First-principles data

harmonic transition-state theory on RPBE//rev-vdW-DF2 predicts that the reaction Ti(CH3CH(CH3)O)(CH3C(CH3)O)* → Ti(CH3CH(CH3)O)* + CH3C(CH3)O* on Si/Ti-terminated C54-TiSi2(131) (axes a < b < c) (remark: the saddle has no imaginary mode on a rigid slab; the barrier may be too low, as DFT didn't follow the whole path) has a 200 °C forward rate constant, log10(k/s⁻¹) of -5.0, a 300 °C forward rate constant, log10(k/s⁻¹) of -1.7, a 400 °C forward rate constant, log10(k/s⁻¹) of 0.7 and a log10 of the reverse rate coefficient in s⁻¹ per surface site at 300 °C, for unit coverages of the reacting species of 8.0.

harmonic transition-state theory on RPBE//rev-vdW-DF2 gives SiH3N(CH3)2(ads) → SiH2N(CH3)2(ads) + H(ads) on MoSi2(112) (tetragonal, Si termination, O precoverage 12.1 nm⁻²) (1.24 nm² cell) (remark: the surface itself rearranges; the layer has a lower arrangement that the search missed; may include a further rebuilding of the surface; may be too fast, as any rise to the separated fragments isn't counted) a 200 °C forward rate constant, log10(k/s⁻¹) of 2.7, a 300 °C forward rate constant, log10(k/s⁻¹) of 4.6 and a 400 °C forward rate constant, log10(k/s⁻¹) of 6.0.

harmonic transition-state theory on rev-vdW-DF2 predicts that the dissociation of adsorbed MoO(OH)I2 into adsorbed MoO2I2 and H on Mo(110) (remark: this method missed its lab check on barriers) has a 200 °C forward rate constant, log10(k/s⁻¹) of 8.3, a 300 °C forward rate constant, log10(k/s⁻¹) of 9.1, a 400 °C forward rate constant, log10(k/s⁻¹) of 9.6 and a log10 of the reverse rate coefficient in s⁻¹ per surface site at 300 °C, for unit coverages of the reacting species of -0.8.

harmonic transition-state theory on RPBE//rev-vdW-DF2 predicts that CH2CN* dissociation to CHCN* + H* on the TiN(100) surface exposing both N and Ti has a 200 °C forward rate constant, log10(k/s⁻¹) of -6.2, a 300 °C forward rate constant, log10(k/s⁻¹) of -2.9, a 400 °C forward rate constant, log10(k/s⁻¹) of -0.6 and a log10 of the reverse rate coefficient in s⁻¹ per surface site at 300 °C, for unit coverages of the reacting species of 7.1.

harmonic transition-state theory on rev-vdW-DF2 predicts that cleavage of hydrogen from surface-bound CH3CHCH3, with CH3CCH3 and H both staying adsorbed, on tetragonal WSi2(112) terminated by silicon (remark: this method missed its lab check on barriers; the barrier may be too low, as DFT didn't follow the whole path) has a 200 °C forward rate constant, log10(k/s⁻¹) of -3.1, a 300 °C forward rate constant, log10(k/s⁻¹) of -0.4, a 400 °C forward rate constant, log10(k/s⁻¹) of 1.5 and a log10 of the reverse rate coefficient in s⁻¹ per surface site at 300 °C, for unit coverages of the reacting species of 4.2.

harmonic transition-state theory on r²SCAN+rVV10//rev-vdW-DF2 predicts that RhCl(PF3)* → RhCl* + PF3* on CN-precovered Rh(111) (2.0 CN/nm²) (1.01 nm² cell) (remark: the same calculation in rev-vdW-DF2 missed its lab check on clean surfaces' barriers; the barrier may be too high, as the path starts above the reactants' lowest state; the slab's lower magnetic state isn't used) has a 200 °C forward rate constant, log10(k/s⁻¹) of 1.5, a 300 °C forward rate constant, log10(k/s⁻¹) of 3.6, a 400 °C forward rate constant, log10(k/s⁻¹) of 5.0 and a log10 of the reverse rate coefficient in s⁻¹ per surface site at 300 °C, for unit coverages of the reacting species of 0.0.

harmonic transition-state theory on RPBE//rev-vdW-DF2 predicts that the reaction CH3CH* → CH3* + CH* on Ru(10-15) has a 200 °C forward rate constant, log10(k/s⁻¹) of 3.0, a 300 °C forward rate constant, log10(k/s⁻¹) of 4.7, a 400 °C forward rate constant, log10(k/s⁻¹) of 5.9 and a log10 of the reverse rate coefficient in s⁻¹ per surface site at 300 °C, for unit coverages of the reacting species of 0.1.

harmonic transition-state theory on r²SCAN+rVV10//rev-vdW-DF2 predicts that Al(CH3)2Cl(ads) → Al(CH3)2(ads) + Cl(ads) on Al-terminated θ-phase CuAl2(001) (remark: the same calculation in rev-vdW-DF2 missed its lab check on barriers) has a 200 °C forward rate constant, log10(k/s⁻¹) of 7.0, a 300 °C forward rate constant, log10(k/s⁻¹) of 8.0, a 400 °C forward rate constant, log10(k/s⁻¹) of 8.6, a log10 of the reverse rate coefficient in s⁻¹ per surface site at 300 °C, for unit coverages of the reacting species of 11.1 and a log10 of the reactive sticking coefficient at 300 °C of 0.0.